Relaxed structures from a DFT study of an O vacancy holding one H in amorphous In-Al oxide (In:Al = 2:1)

They can include metastable forms and reference structures, such as a clean host or a free molecule. Learned potentials proposed many of the starting structures, and made any amorphous part.

A periodic cell (Al20In40O90), relaxed in r2SCAN:
150
Lattice="12.3794 0 0 0 12.3794 0 0 0 12.3794" pbc="T T T"
O 7.384 5.171 0.009
O 0.872 5.337 0.053
In 10.911 8.488 0.138
O 1.06 2.286 0.292
O 8.764 7.705 0.301
O 9.908 10.371 0.313
Al 6.344 0.019 0.364
In 5.594 4.02 0.407
O 4.042 5.435 0.386
In 7.985 9.636 0.399
O 4.605 12.354 0.432
In 2.352 4.024 0.516
In 11.154 5.232 0.576
O 6.086 7.642 0.815
In 1.971 9.001 1.308
O 7.611 0.088 1.545
In 9.582 1.042 1.607
O 11.309 3.354 1.624
In 7.818 6.371 1.712
O 11.625 0.594 1.766
In 3.97 1.52 1.788
O 5.87 2.463 1.778
O 2.207 0.148 2.05
O 3.83 9.991 2.104
O 9.632 5.424 2.176
O 11.147 7.549 2.188
O 0.267 9.918 2.214
O 7.218 9.936 2.323
O 8.66 2.825 2.357
In 0.592 2.051 2.465
O 2.609 3.035 2.456
O 6.649 4.831 2.741
In 5.546 8.727 2.796
Al 7.013 3.089 2.933
Al 10.154 3.639 2.994
Al 7.815 11.431 2.958
O 1.663 7.989 3.075
Al 3.253 11.399 3.072
O 4.621 0.122 3.226
O 4.369 6.909 3.23
In 11.636 11.437 3.182
O 9.503 11.955 3.238
Al 12.28 8.47 3.316
O 7.09 7.32 3.406
Al 10.51 6.434 3.529
Al 5.657 5.84 3.863
Al 2.731 6.923 3.928
O 11.038 4.803 3.997
O 1.869 5.412 4.009
O 10.366 2.267 4.221
O 11.25 9.629 4.319
O 0.582 3.195 4.369
O 0.188 0.557 4.468
O 6.858 2.363 4.543
In 2.845 3.618 4.54
O 12.032 7.016 4.497
O 7.194 12.014 4.493
O 4.83 4.391 4.596
Al 0.254 5.042 4.648
O 2.711 10.912 4.699
O 5.459 9.39 4.83
O 9.455 6.77 4.948
In 5.3 0.909 4.963
In 8.87 0.911 5.078
Al 7.858 7.481 5.052
O 8.336 9.22 5.141
O 3.237 1.645 5.314
Al 11.876 2.038 5.317
O 6.374 6.327 5.446
Al 9.969 9.809 5.486
O 2.969 7.404 5.596
In 1.759 0.06 5.817
In 3.744 9.307 5.931
In 6.859 10.495 5.965
O 9.759 11.469 5.974
In 6.165 3.865 6.135
O 0.134 5.249 6.447
In 11.314 7.131 6.531
O 10.581 1.43 6.571
O 8.175 3.891 6.627
O 2.804 4.306 6.618
O 5.397 11.915 6.577
O 0.606 2.196 6.813
O 0.165 11.441 6.921
O 10.521 9.101 7.015
O 7.827 0.983 7.061
O 5.311 2.188 7.06
In 2.093 6.208 7.115
Al 6.018 6.869 7.091
O 7.749 7.38 7.129
Al 10.896 12.107 7.14
O 0.73 7.808 7.292
In 3.137 2.448 7.439
Al 6.18 0.742 7.639
O 4.951 8.121 7.551
In 8.645 5.524 7.708
O 2.922 9.935 7.687
O 2.432 0.507 7.822
In 9.186 2.417 7.808
O 5.963 5.287 7.863
O 7.533 10.232 7.901
In 0.799 9.689 7.957
In 12.365 3.786 8.063
O 10.27 4.15 8.425
O 10.2 6.824 8.372
In 8.945 8.702 8.353
O 10.871 12.285 8.87
O 3.049 6.206 9.028
In 3.457 11.514 9.041
In 0.585 0.525 9.125
O 5.572 0.186 9.212
O 3.676 3.113 9.327
In 3.787 8.196 9.296
O 12.375 5.424 9.408
In 4.681 4.929 9.489
O 1.29 10.936 9.568
O 8.337 2.263 9.663
O 0.172 2.469 9.665
Al 10.59 5.542 9.834
In 6.72 10.635 9.776
O 8.555 5.657 9.868
O 1.742 8.415 9.887
O 4.607 10.012 10.072
O 7.91 8.819 10.212
O 8.474 11.697 10.378
O 2.99 0.49 10.604
In 4.709 1.771 10.608
O 5.304 6.829 10.623
O 11.553 9.609 10.582
O 5.978 3.715 10.688
Al 8.275 0.971 10.817
In 0.877 6.685 10.782
In 10.529 11.389 10.845
In 8.183 3.887 10.915
Al 0.955 9.684 10.908
In 7.425 6.995 11.08
O 12.22 0.247 11.253
O 10.357 4.108 11.25
O 11.005 6.643 11.322
In 11.593 2.318 11.542
O 6.715 1.242 11.569
O 9.651 1.315 11.903
O 6.402 10.722 11.992
O 2.044 10.557 12.114
O 0.635 8.315 12.222
In 4.229 10.341 12.21
In 1.685 0.252 12.284
Al 4.668 7.021 12.332
O 3.534 8.32 12.316
O 3.898 2.713 12.357

A periodic cell (Al20HIn40O89, charge +1), relaxed in r2SCAN:
150
Lattice="12.3794 0 0 0 12.3794 0 0 0 12.3794" pbc="T T T"
O 0.978 5.404 0.081
In 10.905 8.526 0.07
O 9.845 10.373 0.232
O 4.552 0.021 0.324
Al 6.308 0.057 0.337
O 1.117 2.278 0.33
O 8.766 7.66 0.294
In 5.611 3.974 0.404
O 4.097 5.43 0.428
In 7.937 9.586 0.381
In 2.393 4.052 0.585
In 11.304 5.404 0.69
O 6.117 7.632 0.82
In 1.957 8.986 1.291
O 7.587 0.125 1.5
In 9.556 1.091 1.578
O 11.357 3.43 1.631
O 11.603 0.615 1.701
In 7.793 6.342 1.711
In 3.931 1.507 1.791
O 5.841 2.446 1.808
O 2.19 0.121 2.058
O 11.222 7.443 2.116
O 3.826 9.995 2.08
O 9.611 5.43 2.19
O 0.218 9.902 2.165
O 8.643 2.869 2.323
O 7.201 9.954 2.304
In 0.563 2.071 2.491
O 2.616 3.034 2.486
O 6.609 4.828 2.743
In 5.547 8.729 2.816
Al 7.003 3.091 2.937
Al 7.794 11.462 2.92
Al 10.146 3.667 2.97
O 1.67 8.017 3.088
Al 3.244 11.382 3.08
In 11.594 11.437 3.136
O 4.621 0.106 3.201
O 9.483 11.982 3.183
O 4.362 6.921 3.261
Al 12.275 8.457 3.292
O 7.088 7.312 3.415
Al 10.503 6.426 3.537
Al 5.643 5.842 3.89
O 11.026 4.802 4.008
O 1.866 5.41 4.012
Al 2.719 6.93 3.95
O 10.353 2.263 4.159
O 11.197 9.608 4.261
O 0.158 0.57 4.41
O 0.575 3.2 4.387
O 6.885 2.358 4.548
O 12.026 7.021 4.481
O 7.188 12.019 4.477
In 2.837 3.624 4.58
Al 0.247 5.042 4.647
O 4.823 4.4 4.655
O 2.695 10.92 4.706
O 5.442 9.411 4.83
In 5.295 0.898 4.952
O 9.466 6.793 4.951
In 8.838 0.939 5.076
Al 7.856 7.464 5.063
O 8.314 9.202 5.181
O 3.237 1.646 5.309
Al 11.831 2.041 5.291
O 6.383 6.326 5.47
Al 9.957 9.802 5.475
O 2.948 7.385 5.628
In 1.724 0.096 5.794
In 3.727 9.298 5.924
O 9.746 11.471 5.938
In 6.858 10.502 5.97
In 6.207 3.861 6.146
O 0.109 5.243 6.439
O 10.507 1.454 6.527
In 11.276 7.109 6.518
O 5.395 11.908 6.576
O 8.203 3.896 6.661
O 2.72 4.266 6.695
O 0.539 2.122 6.801
O 0.135 11.456 6.88
O 5.324 2.173 7.019
O 10.524 9.102 7.009
O 7.817 0.97 7.124
Al 6.032 6.858 7.121
Al 10.875 12.14 7.099
In 2.048 6.204 7.159
O 7.762 7.34 7.189
O 0.687 7.796 7.29
In 3.202 2.422 7.461
O 4.961 8.118 7.555
Al 6.156 0.731 7.655
O 2.884 9.895 7.678
O 2.439 0.504 7.802
In 8.621 5.477 7.843
In 9.165 2.409 7.87
O 5.981 5.277 7.909
In 0.737 9.692 7.897
O 7.541 10.242 7.92
In 0.013 3.766 8.039
O 10.2 6.812 8.39
In 8.945 8.7 8.351
O 10.314 4.112 8.491
O 10.842 12.348 8.833
In 3.388 11.463 9.018
In 0.592 0.547 9.123
O 3.056 6.194 9.069
O 5.513 0.162 9.223
O 3.866 3.037 9.345
O 0.085 5.464 9.344
In 3.789 8.202 9.28
In 4.684 4.943 9.53
O 1.213 10.927 9.525
O 0.286 2.498 9.674
O 8.154 2.476 9.686
Al 10.702 5.598 9.826
In 6.712 10.648 9.78
O 1.76 8.425 9.867
O 8.66 5.586 9.991
O 4.584 10.02 10.072
O 7.921 8.834 10.239
O 8.423 11.855 10.403
O 11.525 9.618 10.541
O 2.765 0.45 10.568
O 5.348 6.832 10.638
In 4.518 1.569 10.687
In 10.466 11.377 10.745
Al 8.14 1.126 10.793
H 5.771 4.029 10.779
In 0.957 6.687 10.765
Al 0.937 9.675 10.87
In 7.469 6.952 11.058
In 8.648 3.828 11.213
O 12.084 0.293 11.266
O 10.674 4.218 11.296
O 11.081 6.695 11.307
O 6.572 1.36 11.562
In 11.708 2.391 11.563
O 9.437 1.735 11.911
O 6.383 10.754 11.982
O 2.021 10.546 12.09
O 0.634 8.335 12.191
In 4.208 10.331 12.207
In 1.54 0.189 12.347
O 3.915 2.734 12.345
Al 4.694 7.017 12.342
O 3.542 8.302 12.318
O 7.404 5.034 12.375

A periodic cell (Al20HIn40O89, charge +1), relaxed in HSE06:
150
Lattice="12.3794 0 0 0 12.3794 0 0 0 12.3794" pbc="T T T"
O 0.973 5.386 0.081
In 10.907 8.506 0.066
O 9.844 10.33 0.216
O 4.578 0 0.34
Al 6.325 0.03 0.316
O 1.095 2.279 0.319
O 8.739 7.652 0.281
In 5.599 3.983 0.377
O 4.088 5.425 0.42
In 7.94 9.575 0.409
In 2.39 4.042 0.583
In 11.305 5.373 0.694
O 6.111 7.616 0.836
In 1.961 8.998 1.302
O 7.592 0.131 1.489
In 9.552 1.117 1.593
O 11.586 0.634 1.735
O 11.356 3.445 1.673
In 7.788 6.33 1.708
In 3.945 1.51 1.778
O 5.834 2.487 1.795
O 2.207 0.134 2.031
O 11.213 7.464 2.121
O 3.825 10.004 2.092
O 9.62 5.442 2.189
O 0.251 9.927 2.207
O 7.186 9.973 2.303
O 8.642 2.877 2.357
In 0.552 2.09 2.481
O 2.61 3.028 2.478
O 6.616 4.845 2.768
In 5.541 8.731 2.817
Al 6.991 3.108 2.941
Al 7.791 11.478 2.915
Al 10.143 3.676 3.002
O 1.66 7.998 3.069
Al 3.245 11.398 3.075
In 11.591 11.446 3.148
O 4.607 0.136 3.21
O 9.479 11.992 3.177
O 4.355 6.931 3.273
Al 12.271 8.466 3.29
O 7.092 7.331 3.394
Al 10.505 6.443 3.538
Al 5.634 5.851 3.897
Al 2.707 6.93 3.949
O 11.008 4.818 4.038
O 1.86 5.408 4.033
O 10.334 2.271 4.197
O 11.178 9.614 4.249
O 0.152 0.566 4.425
O 0.561 3.201 4.376
O 6.84 2.376 4.545
O 12.023 7.032 4.487
O 7.2 12.03 4.476
In 2.829 3.626 4.583
O 4.808 4.428 4.678
Al 0.237 5.041 4.66
O 2.698 10.945 4.706
O 5.425 9.431 4.821
O 9.464 6.821 4.939
In 5.29 0.914 4.95
Al 7.852 7.472 5.034
In 8.857 0.909 5.088
O 8.292 9.207 5.188
O 3.234 1.662 5.322
Al 11.825 2.038 5.296
O 6.388 6.36 5.457
Al 9.944 9.788 5.466
O 2.921 7.409 5.621
In 1.725 0.112 5.792
In 3.721 9.303 5.912
O 9.764 11.459 5.935
In 6.84 10.508 5.958
In 6.197 3.86 6.145
O 0.111 5.257 6.449
O 10.5 1.434 6.549
In 11.291 7.123 6.524
O 5.4 11.928 6.553
O 8.181 3.91 6.684
O 2.691 4.25 6.699
O 0.518 2.137 6.794
O 0.156 11.443 6.88
O 5.326 2.179 7.026
O 10.495 9.084 6.997
O 7.815 0.981 7.112
In 2.055 6.205 7.142
Al 6.029 6.858 7.112
Al 10.892 12.121 7.098
O 7.757 7.317 7.21
O 0.692 7.803 7.316
In 3.214 2.424 7.465
O 4.96 8.118 7.542
Al 6.158 0.732 7.644
O 2.907 9.905 7.675
O 2.432 0.513 7.81
In 8.64 5.483 7.843
In 9.15 2.42 7.853
O 5.947 5.274 7.881
In 0.779 9.697 7.896
O 7.518 10.247 7.907
In 0.007 3.765 8.037
In 8.917 8.697 8.32
O 10.21 6.801 8.382
O 10.316 4.103 8.487
O 10.877 12.286 8.832
O 3.087 6.207 9.019
In 3.4 11.47 9.02
In 0.587 0.518 9.113
O 5.513 0.154 9.205
O 3.881 3.038 9.343
In 3.796 8.207 9.263
O 0.086 5.445 9.368
In 4.681 4.949 9.508
O 1.238 10.913 9.528
O 0.277 2.465 9.648
O 8.19 2.46 9.693
Al 10.703 5.588 9.822
In 6.727 10.641 9.778
O 1.782 8.401 9.9
O 8.663 5.58 9.989
O 4.587 10.018 10.07
O 7.916 8.81 10.196
O 8.447 11.846 10.406
O 2.803 0.435 10.583
O 5.355 6.82 10.649
O 11.55 9.611 10.56
In 4.532 1.574 10.676
In 10.482 11.351 10.749
Al 8.161 1.115 10.8
H 5.768 4.026 10.765
In 0.926 6.689 10.786
Al 0.955 9.664 10.881
In 7.469 6.949 11.048
In 8.653 3.825 11.203
O 12.089 0.281 11.271
O 10.676 4.195 11.304
O 11.079 6.674 11.324
O 6.576 1.333 11.539
In 11.714 2.373 11.524
O 9.439 1.736 11.927
O 6.402 10.728 11.97
O 2.026 10.546 12.097
O 0.636 8.333 12.211
In 4.21 10.33 12.203
In 1.554 0.193 12.335
O 3.909 2.725 12.336
Al 4.695 7.015 12.348
O 3.559 8.313 12.348
O 7.408 5.012 12.372

A periodic cell (Al20In40O90), relaxed in HSE06:
150
Lattice="12.3794 0 0 0 12.3794 0 0 0 12.3794" pbc="T T T"
O 7.383 5.157 0.006
O 0.866 5.316 0.053
In 10.911 8.466 0.141
O 1.036 2.283 0.278
O 8.74 7.701 0.292
O 9.907 10.331 0.288
Al 6.363 12.376 0.344
In 5.584 4.025 0.373
O 4.037 5.429 0.378
In 7.988 9.627 0.432
O 4.633 12.333 0.445
In 2.347 4.012 0.512
In 11.149 5.191 0.569
O 6.085 7.628 0.826
In 1.975 9.011 1.321
O 7.621 0.098 1.531
In 9.587 1.069 1.62
O 11.3 3.357 1.66
In 7.816 6.358 1.711
O 11.618 0.609 1.804
In 3.982 1.522 1.768
O 5.861 2.508 1.765
O 2.225 0.158 2.022
O 3.832 9.998 2.116
O 9.648 5.441 2.164
O 11.133 7.587 2.201
O 0.307 9.945 2.261
O 7.204 9.961 2.326
O 8.659 2.833 2.391
O 2.602 3.03 2.446
In 0.581 2.076 2.452
O 6.66 4.849 2.771
In 5.541 8.733 2.8
Al 7 3.107 2.936
Al 10.152 3.646 3.026
Al 7.815 11.454 2.953
O 1.651 7.97 3.058
Al 3.257 11.414 3.066
O 4.608 0.154 3.228
O 4.362 6.921 3.239
In 11.64 11.447 3.202
O 9.504 11.968 3.232
Al 12.279 8.484 3.321
O 7.092 7.34 3.385
Al 10.512 6.454 3.529
Al 5.646 5.851 3.868
Al 2.72 6.924 3.927
O 11.024 4.821 4.018
O 1.862 5.411 4.026
O 10.35 2.275 4.26
O 11.239 9.641 4.317
O 0.568 3.197 4.355
O 0.181 0.552 4.495
O 6.805 2.384 4.536
In 2.836 3.621 4.54
O 12.027 7.03 4.507
O 7.209 12.03 4.492
O 4.812 4.421 4.617
Al 0.246 5.044 4.661
O 2.72 10.938 4.699
O 5.446 9.411 4.825
O 9.447 6.792 4.931
In 5.29 0.923 4.959
Al 7.853 7.489 5.029
In 8.896 0.881 5.093
O 8.319 9.227 5.147
O 3.231 1.658 5.324
Al 11.875 2.039 5.325
O 6.372 6.362 5.432
Al 9.959 9.796 5.481
O 2.945 7.425 5.589
In 1.762 0.069 5.818
In 3.74 9.31 5.921
In 6.847 10.505 5.954
O 9.776 11.457 5.975
In 6.16 3.863 6.126
O 0.134 5.262 6.457
In 11.331 7.141 6.542
O 10.576 1.414 6.596
O 2.774 4.292 6.617
O 5.405 11.934 6.552
O 8.156 3.901 6.65
O 0.588 2.221 6.807
O 0.185 11.425 6.92
O 10.494 9.079 7.005
O 7.825 0.997 7.051
O 5.311 2.195 7.059
In 2.102 6.208 7.101
Al 6.015 6.872 7.081
O 7.746 7.362 7.134
Al 10.917 12.091 7.137
O 0.736 7.811 7.32
In 3.142 2.449 7.437
O 4.949 8.121 7.544
Al 6.178 0.746 7.625
In 8.654 5.528 7.709
O 2.941 9.951 7.677
O 2.421 0.516 7.831
In 9.173 2.423 7.8
O 5.943 5.287 7.836
O 7.513 10.236 7.889
In 0.838 9.692 7.951
In 12.354 3.786 8.066
In 8.917 8.695 8.322
O 10.268 4.143 8.424
O 10.202 6.81 8.362
O 10.902 12.23 8.868
O 3.091 6.207 8.979
In 3.463 11.515 9.043
In 0.583 0.496 9.127
O 5.568 0.181 9.193
O 3.694 3.104 9.317
In 3.807 8.185 9.297
O 12.373 5.41 9.428
In 4.687 4.922 9.464
O 0.16 2.437 9.642
O 1.308 10.915 9.571
O 8.372 2.26 9.675
Al 10.588 5.533 9.83
In 6.737 10.631 9.773
O 8.555 5.655 9.87
O 1.773 8.381 9.924
O 4.612 10.011 10.071
O 7.899 8.794 10.168
O 8.495 11.697 10.378
O 3.014 0.468 10.622
In 4.711 1.765 10.596
O 5.305 6.822 10.633
O 11.578 9.589 10.594
O 5.981 3.715 10.674
Al 8.294 0.967 10.825
In 0.844 6.685 10.807
In 10.541 11.349 10.834
In 8.183 3.89 10.902
Al 0.974 9.663 10.917
In 7.422 6.996 11.078
O 10.358 4.091 11.25
O 12.217 0.227 11.253
O 11.002 6.624 11.34
O 6.716 1.222 11.548
In 11.59 2.294 11.502
O 9.655 1.326 11.922
O 6.424 10.7 11.981
O 2.049 10.552 12.119
O 0.635 8.311 12.246
In 4.23 10.342 12.205
In 1.68 0.245 12.28
O 3.891 2.708 12.342
Al 4.669 7.019 12.341
O 3.552 8.331 12.349

A periodic cell (Al20HIn40O89, net moment 1 μB), relaxed in r2SCAN:
150
Lattice="12.3794 0 0 0 12.3794 0 0 0 12.3794" pbc="T T T"
In 10.837 8.484 0.025
O 1 5.379 0.078
O 6.587 5.878 0.159
O 9.8 10.343 0.241
Al 6.308 0.049 0.335
O 1.182 2.232 0.336
In 5.648 3.977 0.257
O 4.048 5.392 0.348
O 8.724 7.634 0.299
O 4.554 12.341 0.343
In 7.859 9.545 0.431
In 2.432 4.027 0.573
O 5.801 8.38 0.64
In 11.357 5.322 0.652
In 1.95 8.906 1.237
O 7.534 0.198 1.56
In 9.576 1.048 1.582
O 11.421 3.359 1.642
O 11.618 0.586 1.737
In 7.904 6.261 1.709
In 4.002 1.51 1.773
O 5.838 2.613 1.827
O 2.189 0.162 2.076
O 9.711 5.368 2.109
O 11.221 7.478 2.131
O 3.749 9.987 2.072
O 0.31 9.917 2.236
O 8.693 2.839 2.34
O 7.234 9.999 2.378
In 0.642 2.006 2.494
O 2.679 3.022 2.49
In 5.481 8.827 2.773
Al 7.787 11.514 2.948
Al 7.059 3.107 2.97
Al 10.213 3.617 2.973
O 6.85 4.86 2.988
O 1.666 7.935 3.037
Al 3.211 11.388 3.064
O 4.628 0.083 3.191
O 4.4 6.911 3.235
O 7.03 7.382 3.21
In 11.611 11.421 3.162
O 9.483 11.999 3.222
Al 12.296 8.456 3.299
Al 10.561 6.419 3.498
Al 5.714 5.905 3.933
Al 2.746 6.894 3.906
O 11.063 4.795 3.99
O 1.888 5.378 4.011
O 10.38 2.259 4.205
O 11.19 9.6 4.268
O 0.182 0.538 4.447
O 0.608 3.166 4.392
O 12.028 7.019 4.51
O 7.199 12.02 4.526
O 6.875 2.329 4.556
In 2.896 3.618 4.574
O 4.865 4.506 4.715
Al 0.278 4.995 4.657
O 2.702 10.91 4.695
O 9.402 6.793 4.778
Al 7.859 7.549 4.76
O 5.429 9.435 4.806
In 5.291 0.856 4.958
In 8.867 0.92 5.113
O 8.315 9.176 5.23
O 3.254 1.635 5.302
Al 11.867 2.017 5.311
O 6.504 6.582 5.481
Al 9.973 9.774 5.502
O 2.949 7.367 5.579
In 1.744 0.04 5.825
In 3.732 9.263 5.933
In 6.844 10.481 5.981
O 9.757 11.431 5.992
In 6.216 3.8 6.156
O 0.128 5.21 6.445
O 10.53 1.421 6.545
In 11.321 7.057 6.563
O 5.391 11.879 6.59
O 8.191 3.859 6.744
O 2.716 4.237 6.689
O 0.56 2.11 6.825
O 0.138 11.398 6.887
O 5.321 2.126 7.018
O 10.51 9.015 7.01
O 7.829 0.949 7.141
In 2.103 6.194 7.138
Al 10.905 12.117 7.13
Al 6.01 6.859 7.17
O 0.731 7.773 7.272
In 3.202 2.396 7.462
O 4.845 8.071 7.542
O 2.868 9.957 7.629
Al 6.165 0.703 7.657
O 5.735 5.208 7.743
O 2.459 0.479 7.809
In 9.206 2.354 7.922
O 7.584 7.189 7.872
In 0.773 9.656 7.931
O 7.526 10.168 7.91
In 8.631 5.405 7.957
In 0.051 3.748 8.072
O 10.228 6.747 8.424
In 8.972 8.67 8.402
O 10.347 4.073 8.514
O 10.884 12.366 8.858
In 3.401 11.418 9.046
O 2.966 6.154 9.114
O 5.525 0.137 9.22
In 0.632 0.529 9.16
O 3.88 3.003 9.348
O 0.102 5.422 9.391
In 3.804 8.144 9.377
In 4.631 4.933 9.494
O 1.23 10.915 9.539
O 0.323 2.475 9.706
O 8.218 2.466 9.727
O 1.73 8.433 9.825
In 6.746 10.65 9.776
Al 10.727 5.512 9.881
O 8.673 5.497 10.129
O 4.618 9.988 10.088
O 8.02 8.911 10.307
O 8.458 11.857 10.286
O 2.77 0.449 10.537
O 5.305 6.905 10.511
O 11.502 9.618 10.51
In 4.542 1.516 10.673
H 5.859 4.091 10.689
Al 8.171 1.092 10.787
In 1.032 6.668 10.768
In 10.464 11.386 10.787
In 7.461 7.009 10.912
Al 0.924 9.666 10.874
O 12.158 0.225 11.3
O 10.694 4.116 11.31
O 11.071 6.634 11.326
In 8.625 3.756 11.383
O 6.594 1.339 11.555
In 11.751 2.308 11.599
O 9.533 1.537 11.903
O 6.465 10.834 11.93
O 2.089 10.48 12.07
O 3.402 8.084 12.2
O 0.567 8.333 12.165
In 1.65 0.126 12.343
O 3.96 2.693 12.311
Al 4.808 6.974 12.326
In 4.365 10.085 12.263

A periodic cell (Al20HIn40O89, net moment 1 μB), relaxed in HSE06:
150
Lattice="12.3794 0 0 0 12.3794 0 0 0 12.3794" pbc="T T T"
In 10.848 8.466 0.038
O 0.989 5.354 0.068
O 6.597 5.872 0.176
O 9.799 10.299 0.223
Al 6.329 0.036 0.321
O 1.161 2.238 0.322
In 5.628 4.003 0.263
O 8.708 7.635 0.303
O 4.039 5.401 0.362
O 4.583 12.332 0.359
In 7.86 9.54 0.459
In 2.43 4.024 0.569
In 11.351 5.276 0.644
O 5.805 8.387 0.652
In 1.95 8.919 1.257
O 7.554 0.199 1.542
In 9.58 1.078 1.593
O 11.415 3.365 1.679
In 7.91 6.259 1.726
O 11.61 0.601 1.77
In 4.015 1.517 1.76
O 5.846 2.63 1.804
O 2.201 0.178 2.052
O 9.724 5.375 2.098
O 11.211 7.502 2.142
O 3.752 10.001 2.08
O 0.325 9.933 2.263
O 8.693 2.846 2.375
O 7.221 10.019 2.381
In 0.636 2.023 2.478
O 2.675 3.021 2.48
In 5.469 8.836 2.774
Al 7.792 11.53 2.941
Al 7.046 3.12 2.971
Al 10.212 3.623 3.006
O 6.834 4.87 2.988
O 1.648 7.93 3.036
Al 3.213 11.409 3.059
O 4.615 0.116 3.197
O 4.377 6.924 3.24
O 7.002 7.391 3.19
In 11.618 11.431 3.174
O 9.486 12.012 3.218
Al 12.284 8.467 3.303
Al 10.557 6.435 3.497
Al 5.689 5.911 3.925
Al 2.727 6.897 3.912
O 11.048 4.811 4.015
O 1.874 5.379 4.03
O 10.367 2.266 4.245
O 11.179 9.617 4.261
O 0.596 3.165 4.378
O 0.18 0.531 4.468
O 6.821 2.354 4.549
O 12.006 7.039 4.53
O 7.213 12.037 4.519
In 2.883 3.62 4.575
O 4.844 4.518 4.714
Al 0.267 4.991 4.673
O 9.36 6.809 4.719
Al 7.829 7.562 4.739
O 2.708 10.932 4.689
O 5.419 9.443 4.806
In 5.287 0.879 4.953
In 8.899 0.878 5.12
O 8.292 9.188 5.214
O 3.251 1.649 5.317
Al 11.868 2.013 5.317
O 6.473 6.598 5.458
Al 9.957 9.756 5.488
O 2.924 7.384 5.58
In 1.753 0.044 5.827
In 3.732 9.261 5.927
In 6.833 10.496 5.963
O 9.773 11.412 5.995
In 6.199 3.807 6.145
O 0.138 5.224 6.459
O 10.527 1.395 6.569
In 11.355 7.071 6.592
O 5.399 11.903 6.561
O 2.711 4.227 6.69
O 0.539 2.137 6.819
O 8.165 3.88 6.756
O 0.162 11.381 6.89
O 5.326 2.137 7.024
O 10.468 8.982 6.99
O 7.828 0.956 7.118
In 2.12 6.189 7.133
Al 5.996 6.856 7.15
Al 10.924 12.091 7.133
O 0.75 7.778 7.315
In 3.216 2.399 7.466
O 4.83 8.058 7.547
Al 6.168 0.707 7.642
O 2.895 9.998 7.607
O 5.727 5.212 7.731
O 2.448 0.494 7.819
O 7.588 7.177 7.804
In 9.184 2.372 7.885
In 0.832 9.664 7.935
O 7.494 10.172 7.895
In 8.638 5.415 7.953
In 0.035 3.745 8.075
O 10.228 6.736 8.419
In 8.926 8.664 8.36
O 10.339 4.066 8.508
O 10.923 12.292 8.861
In 3.42 11.428 9.049
O 2.993 6.148 9.087
O 5.528 0.127 9.2
In 0.63 0.498 9.153
O 3.907 2.999 9.345
O 0.095 5.409 9.405
In 3.828 8.126 9.397
In 4.638 4.931 9.478
O 1.265 10.901 9.55
O 0.315 2.442 9.68
O 8.254 2.428 9.716
In 6.757 10.643 9.777
Al 10.72 5.51 9.876
O 1.763 8.411 9.858
O 8.665 5.5 10.122
O 4.619 9.985 10.092
O 8.002 8.875 10.259
O 8.484 11.833 10.292
O 5.305 6.902 10.533
O 11.539 9.606 10.539
O 2.813 0.436 10.555
In 4.565 1.522 10.668
H 5.859 4.102 10.695
Al 8.199 1.068 10.789
In 0.993 6.67 10.783
In 10.485 11.349 10.789
In 7.463 7.003 10.942
Al 0.951 9.653 10.89
O 12.166 0.212 11.303
In 8.629 3.742 11.341
O 10.693 4.095 11.305
O 11.068 6.616 11.342
O 6.608 1.312 11.528
In 11.754 2.287 11.557
O 9.546 1.53 11.912
O 6.482 10.816 11.924
O 2.089 10.482 12.089
O 3.414 8.107 12.241
O 0.578 8.319 12.187
In 1.659 0.131 12.331
O 3.961 2.696 12.304
Al 4.805 6.985 12.344
In 4.37 10.086 12.267
